Calculated properties

Calculations on monoclinic Zr2ON2 in C2/m, no. 12 (temperature: 300) with PET-MAD, anharmonic (SCPH), on a structure that the potential relaxed and DFT didn't yield a lowest static phonon frequency in the supercell at room temperature (SCPH, machine-learned potential) of 47 cm-1, a lowest static phonon frequency among unit-cell-doubling modes at room temperature from SCPH using a machine-learning interatomic potential of 47 cm-1, a σ^A (300 K, SCPH, MLIP, incl. zero-point motion) of 0.19, a vibrational free energy at room temperature from SCPH with a machine-learned potential of 45.1 meV atom⁻¹, a minimum T with no imaginary phonon modes (SCPH + MLIP) of 0.0 K and a σ^A (300 K, SCPH, MLIP, no zero-point motion) of 0.18.